Formula, Space group, System, measured, Functional, Remark, Specific surface energy [J/m2]
Hf2CN, Pmmn, "(010) surface, 4.6 Å film", -, SevenNet-0 (machine-learned potential), -, 1.36
TaP, I41md, "(110) surface, 8.3 Å film", -, PET-OMAD-S (machine-learned potential), -, 2.55
InTe, Fm-3m, "(001) surface, 15.7 Å film", -, PW91, doubtful: it includes the strain energy of another functional's geometry, 0.20
(010)-oriented ZrHf₂CN₂ surface, Imm2, film thickness 4.6 Å, -, PBE, -, 1.65
β-Ge3N4, P63/m, "(0001) surface, 4.6 Å film", -, PET-MAD-S 1.6 (machine-learned potential), -, 2.32
Lu4IrCuZn2, R-3m, "(10-10) surface, 4.1 Å film", -, SevenNet-l3i5 (machine-learned potential), -, 0.94
Ta3CN2, Amm2, "(010) surface, 9.2 Å film", -, PET-MAD-S 1.6 (machine-learned potential), -, 3.09
(010)-oriented W₆C₅ surface, C2/m, film thickness 9.1 Å, -, PBE, doubtful: it includes the strain energy of another functional's geometry, 2.77
(101̄0)-oriented NiAs-type chromium monotelluride surface, P6₃/mmc, film thickness 10.5 Å, -, revPBE, doubtful: it includes the strain energy of another functional's geometry, 0.26
Ag, Fm-3m, "(001) surface, 8.1 Å film", Ag (Fm-3m): mean surface energy = 1.14 J/m² (crystal-vapour), PBEsol, -, 1.10
Cu2Sb-type MnAlGe, P4/nmm, "(100) surface, 5.8 Å film", -, PBEsol, -, 1.72
(100)-oriented AlCu₃ surface, Pmmn, film thickness 8.5 Å, -, LDA, doubtful: it includes the strain energy of another functional's geometry, 1.74